Simulation summary

triclinic MoNb₂O₈ (#1) | DFT-r2SCAN (remark: signs depend on the cell's orientation) | second-order nonlinear coefficient d32: 0.44 pm/V | second-order nonlinear coefficient d14: 0.13 pm/V | second-order nonlinear coefficient d12: -0.06 pm/V | second-order nonlinear coefficient d31: -0.03 pm/V
orthorhombic AuCuIn₂S₄ (#42) | DFT-r2SCAN (remark: signs depend on the cell's orientation) | second-order nonlinear coefficient d31: -39.6 pm/V | second-order nonlinear coefficient d33: 24.0 pm/V | second-order nonlinear coefficient d32: 22.9 pm/V
tetragonal AlCuSe₄Si (#82) | DFT-r2SCAN (remark: signs depend on the cell's orientation) | second-order nonlinear coefficient d14: -17.9 pm/V | second-order nonlinear coefficient d31: 16.7 pm/V
tetragonal BaIn₂O₆Sr₂ (#107) | DFT-r2SCAN (remark: signs depend on the cell's orientation) | second-order nonlinear coefficient d33: 0.72 pm/V | second-order nonlinear coefficient d31: 0.65 pm/V
trigonal BiO₂SY (#156) | DFT-r2SCAN (remark: signs depend on the cell's orientation) | second-order nonlinear coefficient d31: 17.6 pm/V | second-order nonlinear coefficient d22: 17.0 pm/V | second-order nonlinear coefficient d33: -1.91 pm/V
monoclinic Bi₂O₇Y₂ (#8) | DFT-r2SCAN (remark: signs depend on the cell's orientation) | second-order nonlinear coefficient d13: 7.95 pm/V | second-order nonlinear coefficient d12: 6.94 pm/V | second-order nonlinear coefficient d11: 6.22 pm/V | second-order nonlinear coefficient d32: -3.43 pm/V | second-order nonlinear coefficient d33: -2.46 pm/V | second-order nonlinear coefficient d31: -2.43 pm/V
tetragonal N₄SiSnZn₂ (#82) | DFT-r2SCAN (remark: signs depend on the cell's orientation) | second-order nonlinear coefficient d31: -4.92 pm/V | second-order nonlinear coefficient d14: -3.22 pm/V
trigonal MgSSeZn (#156) | DFT-r2SCAN (remark: signs depend on the cell's orientation) | second-order nonlinear coefficient d22: -7.21 pm/V | second-order nonlinear coefficient d33: -4.86 pm/V | second-order nonlinear coefficient d31: 2.68 pm/V